Simulation summary

HSE06 (our DFT code, unrelaxed) predicts that the P-for-Si substitution in layer 5 of a-Ti0.33(Si,Ge)0.67/Si0.5Ge0.5 interface sample 2 (site 1, NN: 2 Ge + 2 Si) has a segregation energy from the bulk of -0.536 eV and a shift of the electron barrier of -1.38 eV. r2SCAN (VASP, relaxed) gives the As dopant occupying Si site 1 in plane 2 of an amorphous Ti0.50Si0.50 contact to Si (1 Ti and 4 Si nearest neighbors, sample 11) a segregation energy from the bulk of -0.449 eV, a shift of the electron barrier of -0.119 eV and a volume added by the dopant of 4.04 Å³. r2SCAN (VASP, relaxed, force limit: 0.01) predicts that P_Si at the a-Ti0.33Si0.67/Si contact (plane 4, site 1, 4 Si neighbours, sample 1) has a segregation energy from the bulk of -0.481 eV, a shift of the electron barrier of -0.763 eV and a volume added by the dopant of -1.20 Å³. r2SCAN (VASP, relaxed) predicts that the In dopant occupying Si site 1 in plane 2 of an amorphous Ti0.50Si0.50 contact to Si (1 Ti and 4 Si nearest neighbors, sample 3) has a segregation energy from the bulk of -1.29 eV, a shift of the electron barrier of 0.191 eV and a volume added by the dopant of 10.2 Å³. PET-MAD (a learned potential, unrelaxed) gives Sb_Si at the a-Pt0.50Si0.50/Si contact (plane 2, site 4, 4 Si neighbours, sample 4) a segregation energy from the bulk of -0.498 eV. r2SCAN (our DFT code, on VASP's structure) gives B_Si at the a-Ti0.50Si0.50/Si contact (plane 3, site 2, 4 Si neighbours, sample 10) a segregation energy from the bulk of -0.306 eV and a shift of the electron barrier of 0.569 eV. r2SCAN (VASP, relaxed) gives As_Ge on the film side of the a-Ti0.33(Si,Ge)0.67/Si0.5Ge0.5 contact (sample 4, site 5, neighbors: 3 Ti + 2 Ge + 1 Si) a segregation energy from the bulk of -1.19 eV, a shift of the electron barrier of -0.0624 eV and a volume added by the dopant of -0.636 Å³. HSE06+SOC predicts that the Ga-for-Si substitution in layer 3 of a-Ti0.50(Si,Ge)0.50/Si0.5Ge0.5 interface sample 13 (site 1, NN: 1 Ge + 3 Si) has a segregation energy from the bulk of -0.166 eV and a shift of the electron barrier of 0.338 eV. PET-MAD (a learned potential, unrelaxed) gives the Sb-for-Si substitution in layer 5 of a-Ti0.50(Si,Ge)0.50/Si0.5Ge0.5 interface sample 2 (site 1, NN: 2 Ge + 2 Si) a segregation energy from the bulk of 0.038 eV. PET-MAD (a learned potential, unrelaxed) predicts that the In-doped a-Ti0.50(Si,Ge)0.50 contact on Si0.5Ge0.5 (sample 7, dopant on Si site 1 in the film, next to 1 Ge + 3 Si) has a segregation energy from the bulk of 0.204 eV. HSE06+SOC gives Si0.5Ge0.5 contacted by amorphous Ti0.50(Si,Ge)0.50 (sample 13) with B in place of Ge at site 3 of plane 3 (neighboring atoms: 3 Ge, 1 Si) a segregation energy from the bulk of -0.152 eV and a shift of the electron barrier of 0.377 eV. PET-MAD (a learned potential, unrelaxed) gives Se for Si in plane 2 (site 1, with 4 Si as neighbours) at a contact of amorphous Ti0.33Si0.67 on Si, sample 2 a segregation energy from the bulk of -0.66 eV. HSE06+SOC predicts that the Sb dopant occupying Si site 2 in plane 2 of an amorphous Ti0.50Si0.50 contact to Si (1 Ti and 4 Si nearest neighbors, sample 7) has a segregation energy from the bulk of -0.86 eV and a shift of the electron barrier of -0.216 eV. HSE06+SOC predicts that Sn for Si in the film (site 3, with 5 Ti and 2 Si as neighbours) at a contact of amorphous Ti0.50Si0.50 on Si, sample 23 has a segregation energy from the bulk of -0.384 eV and a shift of the electron barrier of -0.0683 eV. r2SCAN (VASP, relaxed) gives S_Ge at the a-Ti0.50(Si,Ge)0.50/Si0.5Ge0.5 interface (layer 1, site 3, neighbors: 1 Ti + 2 Ge + 1 Si, sample 19) a segregation energy from the bulk of -2.17 eV, a shift of the electron barrier of -0.499 eV and a volume added by the dopant of -2.77 Å³. PET-MAD (a learned potential, unrelaxed) predicts that the C-doped a-Ti0.50Si0.50/Si contact (sample 11, dopant on Si site 1 in the film, coordination 6 Ti + 2 Si) has a segregation energy from the bulk of -0.0731 eV. PET-MAD (a learned potential, unrelaxed) gives the Se-for-Si substitution in layer 4 of a-Ti0.33(Si,Ge)0.67/Si0.5Ge0.5 interface sample 4 (site 1, NN: 1 Ge + 3 Si) a segregation energy from the bulk of -0.017 eV. HSE06+SOC gives Ga_Si at the a-Ti0.50Si0.50/Si contact (plane 5, site 1, 4 Si neighbours, sample 1) a segregation energy from the bulk of -0.773 eV and a shift of the electron barrier of 0.882 eV. r2SCAN (VASP, relaxed) gives C_Ge at the a-Ti0.50Ge0.50/Ge contact (plane 2, site 2, 4 Ge neighbours, sample 1) a segregation energy from the bulk of 0.131 eV, a shift of the electron barrier of -0.120 eV and a volume added by the dopant of -39.7 Å³. r2SCAN (VASP, relaxed, cutoff ev: 400) gives the C-for-Si substitution in layer 4 of a-Ti0.62(Si,Ge)0.38/Si0.5Ge0.5 interface sample 3 (site 1, NN: 2 Ge + 2 Si) a segregation energy from the bulk of 0.129 eV, a shift of the electron barrier of -0.0764 eV and a volume added by the dopant of -14.2 Å³. PET-MAD (a learned potential, unrelaxed) predicts that the Al-doped a-Ti0.50Si0.50/Si contact (sample 6, dopant on Si site 5 in the film, coordination 6 Ti + 2 Si) has a segregation energy from the bulk of 0.149 eV. HSE06 (VASP, unrelaxed) predicts that the In dopant occupying Si site 2 in plane 1 of an amorphous Co0.50Si0.50 contact to Si (3 Co and 4 Si nearest neighbors, sample 1) has a segregation energy from the bulk of -0.523 eV and a shift of the electron barrier of 0.0679 eV.